Calculated properties

rhombohedral Zr4MoC5 (R-3m) was studied in r²SCAN, where its enthalpy of formation equals -0.8 eV atom⁻¹.

Within r²SCAN+rVV10, monoclinic ordered CaSe0.75S0.25 (P2/c) is found to have an enthalpy of formation of -2.4 eV atom⁻¹.

orthorhombic Ag2InF5 (Cmcm) was studied in r²SCAN, where its enthalpy of formation equals -1.9 eV atom⁻¹.

Within r²SCAN+rVV10, RbLiZnBr4 (P21/m) is found to have an enthalpy of formation of -1.5 eV atom⁻¹.

Cu4Au4Zn3 (Immm) was studied in r²SCAN, where its enthalpy of formation equals -0.1 eV atom⁻¹.

rhombohedral Ba7Al(BO3)6 (R-3) was studied in r²SCAN, where its enthalpy of formation equals -3.0 eV atom⁻¹.

Within r²SCAN, tetragonal Ba2PdZn3Ga4 (P-4m2) is found to have an enthalpy of formation of -0.4 eV atom⁻¹.

Within r²SCAN, La3Al5O12 garnet is found to have an enthalpy of formation of -3.5 eV atom⁻¹.

Within r²SCAN, tetragonal LaAl6 (P4/nbm) is found to have an enthalpy of formation of -0.2 eV atom⁻¹.

triclinic Rb2TlTiI6 (P-1) was studied in r²SCAN+U+rVV10, where its enthalpy of formation equals -1.2 eV atom⁻¹.

hexagonal La3FeBi (P6_3/mmc) was studied in r²SCAN+rVV10, where its enthalpy of formation equals -0.4 eV atom⁻¹.

Within r²SCAN, tetragonal TiNi6Al (P4/mmm) is found to have an enthalpy of formation of -0.5 eV atom⁻¹.

Within r²SCAN+U, triclinic Cu2AsO4 (P-1) is found to have an enthalpy of formation of -1.1 eV atom⁻¹.

Within r²SCAN+rVV10, orthorhombic FrKSb3 (Fmmm) is found to have an enthalpy of formation of -0.4 eV atom⁻¹.

Within r²SCAN, orthorhombic Y5Rh2In4 (Pbam) is found to have an enthalpy of formation of -0.8 eV atom⁻¹.

hexagonal Ce4CuOS6 (P6_3mc) was studied in r²SCAN, where its enthalpy of formation equals -2.3 eV atom⁻¹.

Within r²SCAN+rVV10, Sr2InBi5 (I4/mmm) is found to have an enthalpy of formation of -0.5 eV atom⁻¹.

Within r²SCAN, tetragonal TaNb4W4 (I4/mmm) is found to have an enthalpy of formation of -0.1 eV atom⁻¹.

Rb2MgTe2 (Ibam) was studied in r²SCAN+rVV10, where its enthalpy of formation equals -1.2 eV atom⁻¹.

orthorhombic La2Ni5Zn5 (Pmmm) was studied in r²SCAN, where its enthalpy of formation equals -0.3 eV atom⁻¹.

rhombohedral Na4InIr3S8 (R-3m) was studied in r²SCAN, where its enthalpy of formation equals -0.9 eV atom⁻¹.

triclinic CsRb2CrF6 (P-1) was studied in r²SCAN+U, where its enthalpy of formation equals -3.1 eV atom⁻¹.

Within r²SCAN+rVV10, monoclinic Bi2PdF8 (C2/m) is found to have an enthalpy of formation of -2.3 eV atom⁻¹.

hexagonal LuCo3B2 (P6/mmm) was studied in r²SCAN, where its enthalpy of formation equals -0.4 eV atom⁻¹.

Within r²SCAN, monoclinic AlTi2Te4 (C2/m) is found to have an enthalpy of formation of -0.7 eV atom⁻¹.

Ag3Ga3Al2 (C2/m) was studied in r²SCAN, where its enthalpy of formation equals 0.1 eV atom⁻¹.

Within r²SCAN, tetragonal ScCo2B2 (I4/mmm) is found to have an enthalpy of formation of -0.6 eV atom⁻¹.

monoclinic AcRh(AsO4)2 (C2/m) was studied in r²SCAN, where its enthalpy of formation equals -1.8 eV atom⁻¹.

Within r²SCAN, orthorhombic Sr2AcTaN4 (Pmn2_1) is found to have an enthalpy of formation of -1.3 eV atom⁻¹.

Within r²SCAN, orthorhombic Ba2OsO5 (Pnma) is found to have an enthalpy of formation of -2.3 eV atom⁻¹.

trigonal SrCaAg2Sb2 (P-3m1) was studied in r²SCAN+rVV10, where its enthalpy of formation equals -0.8 eV atom⁻¹.

Within r²SCAN, orthorhombic Ba2AuAl3 (Fmmm) is found to have an enthalpy of formation of -0.4 eV atom⁻¹.